Calculations on In5N4As [Imm2] with DFT-PBEsol yield a bulk elastic modulus of 111 GPa.
Calculations on SnCdSe2 [P63mc] with rVV10 yield a wavenumber of the lowest-lying optical phonon at the Brillouin zone centre (negative if imaginary) of 13.95 cm-1.